Computed values

Crystal; Space group; Functional; Magnetic moment [μB per atom]
F₁₄Li₂MoOTi₂; I4₁/a, no. 88; r²SCAN+rVV10; 0.00